{"formula": "AsH3", "sg": "No. 160", "xc": "r²SCAN", "magnetic moment [μB per atom]": 0.00}
{"formula": "Cu3S2", "sg": "P-421m", "case": "wavelength: 633, thickness: 200", "xc": "r²SCAN", "CIELAB yellow-blue coordinate b*": -8, "CIELAB chroma": 9, "flat-surface absorptance averaged over the solar spectrum [%]": 68, "daylight transmittance at a film thickness of 200 nm [%]": 5, "width of the hyperbolic energy window [eV]": 0.00, "difference in reflectivity between polarization directions at a wavelength of 633 nm [points]": 0}
{"formula": "AuCN", "sg": "No. 183", "xc": "r²SCAN", "calculated Kane parameter Ep for the transition across the lowest direct bandgap [eV]": 3.65, "calculated blueshift of the optical absorption onset from the electronic band gap [eV]": 0.38}
{"formula": "K2LiVO4", "sg": "C2/m", "xc": "r²SCAN", "remark": "without LO-TO splitting", "highest Γ-point phonon frequency [cm-1]": 882}
{"formula": "BaCl4Zn", "sg": "No. 52", "xc": "r²SCAN+rVV10", "magnetic moment [μB per atom]": 0.00}
{"formula": "Ca2Pt2In", "sg": "C2/c", "xc": "r²SCAN, for the best-conducting or the mean polarisation", "lowest plasmon energy for the most conductive or the average polarisation [eV]": 10.91}
{"formula": "zincblende CdS", "xc": "a calculation of effective masses (r²SCAN on HSE06's structure, without spin-orbit coupling)", "average hole effective mass [m₀]": 0.88, "conduction-band density of states effective mass [m₀]": 0.16, "smallest principal value of the conduction-band effective mass tensor [m₀]": 0.16, "heaviest principal electron mass [m₀]": 0.16, "splitting between the lowest and next conduction bands at the conduction band minimum [eV]": 5.00, "density of states effective mass of holes mdh [m₀]": 2.38, "observed": "CdS (hexagonal, P63mc): electron mass 0.21 m_e; CdS (wurtzite, P63mc): hole mass 0.8 m_e"}
{"formula": "H2Ta", "sg": "No. 164", "xc": "r²SCAN", "formation energy [eV atom⁻¹]": -0.13}